[HSE06 on r2SCAN geometries] an extra Mo atom in amorphous La2Si2O7, charge +1, Fermi level at mid-gap, mean over cells' lowest sites (remark: not checked against measurements; a learned potential made the glass): solution energy (against a free Mo atom) = -2.58 eV
[RPBE on r2SCAN geometries] ruthenium monosilicide (Pm-3m), Mn substituting for Si (remark: not checked against measurements; may not be converged with the cell's size): solution energy (against bulk Mn and bulk Si) = 0.40 eV
[r2SCAN] ditantalum nitride (P-31m), Mg substituting for Ta, chemical potentials bounded by the elemental phases or spontaneous vacancy formation, competing compounds not considered (remark: not checked against measurements): solution energy (Ta-rich, Mg from bulk Mg) = 1.03 eV, solution energy (N-rich, Mg from bulk Mg) = -0.51 eV
[r2SCAN+rVV10 on r2SCAN geometries] Ni interstitial in a-Al2SiO5, charge 0 e, most stable site in each amorphous cell, cell-averaged (remark: not checked against measurements; a learned potential made the glass): solution energy (against bulk Ni) = 2.30 eV, solution energy (against a free Ni atom) = -2.55 eV
[PBEsol on r2SCAN geometries] titanium mononitride (Fm-3m), Ga substituting for N (remark: not checked against measurements): solution energy (against bulk Ga and N2) = 7.33 eV
[HSE06 on r2SCAN geometries] an extra K atom in amorphous Y2Si2O7, charge +1, Fermi level at mid-gap, mean over cells' lowest sites (remark: not checked against measurements; a learned potential made the glass; the glass settled further in some cells): solution energy (against a free K atom) = -2.81 eV
[RPBE on rescaled r2SCAN geometries] pentatitanium trisilicide (P6_3/mcm), He at a vacancy trap on the Si sublattice, 2 Ti neighboring He, counting the cost of forming the Si vacancy, chemical potentials from gas-phase He and elemental Si (remark: not checked against measurements): solution energy (without zero-point energy) = 5.23 eV, solution energy (with zero-point energy from r2SCAN) = 5.31 eV
[PBEsol on r2SCAN geometries] an extra Mo atom in amorphous MgAl2O4, charge +4, Fermi level at mid-gap, mean over cells' lowest sites (remark: not checked against measurements; a learned potential made the glass): solution energy (against bulk Mo) = 3.38 eV, solution energy (against a free Mo atom) = -3.74 eV
[RPBE on rescaled r2SCAN geometries] TaSi2 (P6222), interstitial Cl, most stable site, Cl taken from HCl with release of H2 (remark: not checked against measurements): solution energy (without zero-point energy) = 7.59 eV, solution energy (with zero-point energy from r2SCAN) = 7.61 eV
[optB86b-vdW on r2SCAN geometries] ScAl (Pm-3m), Re on Sc's site (remark: not checked against measurements): solution energy (against bulk Re and bulk Sc) = 1.80 eV
[r2SCAN+rVV10 on rescaled r2SCAN geometries] titanium disilicide (Cmcm), N in an interstitial position, most favorable position, N surrounded by 3 Si and 2 Ti atoms, with respect to N in gaseous N2 (remark: not checked against measurements): solution energy (without zero-point energy) = 1.02 eV, solution energy (with zero-point energy from r2SCAN) = 1.06 eV
[r2SCAN] V2AlC (P63/mmc), Sn on C's site (remark: not checked against measurements): solution energy (against bulk Sn and diamond) = 9.04 eV
[r2SCAN+rVV10 on rescaled r2SCAN geometries] tungsten semicarbide (P-31m), O at a vacancy trap on the W sublattice, O with 3 W and 1 C neighbors, incl. W vacancy formation, μ_O from H2O with H2 as product, μ_W from pure W (remark: not checked against measurements): solution energy (without zero-point energy) = 2.06 eV, solution energy (with zero-point energy from r2SCAN) = 1.85 eV
[PBEsol on r2SCAN geometries] nickel disilicide (Fm-3m), Nb substituting for Si (remark: not checked against measurements): solution energy (against bulk Nb and bulk Si) = 0.83 eV
[optB86b-vdW on r2SCAN geometries] hafnium mononitride (Fm-3m), Cr substituting for Hf (remark: not checked against measurements): solution energy (against bulk Cr and bulk Hf) = 3.13 eV
[PBEsol on r2SCAN geometries] aluminum (Fm-3m), substitutional Mo (remark: not checked against measurements): solution energy (against bulk Mo) = -0.70 eV